{"formula": "Dy4GaSbS9", "sg": "Aea2", "xc": "r2SCAN", "electric field gradient (EFG) V_zz at gallium nuclei [×10²¹ V/m²]": -1.89, "Ga-site field-gradient asymmetry parameter": 0.53, "size of the Ga NMR quadrupolar coupling C_Q [MHz]": 7.82, "highest nuclear quadrupole resonance frequency of gallium [MHz]": 4.09, "electric field gradient (EFG) V_zz at antimony nuclei [×10²¹ V/m²]": -25.5, "Sb-site field-gradient asymmetry parameter": 0.65}
{"formula": "Bi3TiTaO9", "sg": "No. 4", "xc": "r2SCAN", "electric field gradient (EFG) V_zz at titanium nuclei [×10²¹ V/m²]": 2.23, "Ti-site field-gradient asymmetry parameter": 0.38, "size of the Ti NMR quadrupolar coupling C_Q [MHz]": 13.3, "highest nuclear quadrupole resonance frequency of titanium [MHz]": 2.82, "electric field gradient (EFG) V_zz at tantalum nuclei [×10²¹ V/m²]": 9.14, "Ta-site field-gradient asymmetry parameter": 0.29}